DFT results

Calculations on SrSn in No. 63 with r2SCAN+rVV10 yield a current spin polarization (I_maj − I_min)/(I_maj + I_min) of 0.0 %, a square root of the Fermi-surface average of v_F² of 4.93 10⁵ m/s, a lowest plasma frequency ωp along any direction of 1.77 eV, a resistivity scaling figure of merit ρ0 × λ of 38.9 10⁻¹⁶ Ω m², a ρλ along the best axis of 26.8 10⁻¹⁶ Ω m² and a (ρλ)_max (worst axis) of 71.3 10⁻¹⁶ Ω m².